First-principles data

Q: What does r²SCAN give for Y7GeS5 (space group Cmcm)?
A: The PDOS(E_F) of yttrium 4d orbitals per eV per atom of Y is 0.75, the PDOS(E_F) of germanium 4s orbitals per eV per atom of Ge is 0.010, the PDOS(E_F) of germanium 4p orbitals per eV per atom of Ge is 0.084 and the PDOS(E_F) of sulfur 3p orbitals per eV per atom of S is 0.061.

Q: What does r²SCAN give for Ti2Rh5Ir (space group Amm2)?
A: The PDOS(E_F) of titanium 3d orbitals per eV per atom of Ti is 0.75, the PDOS(E_F) of rhodium 4d orbitals per eV per atom of Rh is 0.58 and the PDOS(E_F) of iridium 5d orbitals per eV per atom of Ir is 0.53.